Simulation summary

## reaction Ru(C6H6)(tmm)* → Ru(C6H6)* + tmm* on Ru(0001) precovered with 10.1 O per nm², 1.59 nm² cell, tmm: trimethylenemethane
harmonic transition-state theory on RPBE//rev-vdW-DF2 results
remark: the path may rise further; only an estimate, as no saddle converged; may be too fast, as any rise to the separated fragments isn't counted
log10 of the reactive uptake coefficient at 300 °C, excluding site blocking by the layer: -15.2

## (CH3)3CNH2(ads) → (CH3)3CNH(ads) + H(ads) on Mo(110) at a C6H6 precoverage of 1.7 nm⁻², 1.75 nm² cell
harmonic transition-state theory on r2SCAN+rVV10//rev-vdW-DF2 results
remark: the same calculation in rev-vdW-DF2 missed its lab check on clean surfaces' barriers; any barrier to entering the layer is left out; may be too fast, as any rise to the separated fragments isn't counted
log10 of the reactive uptake coefficient at 300 °C, excluding site blocking by the layer: 0.0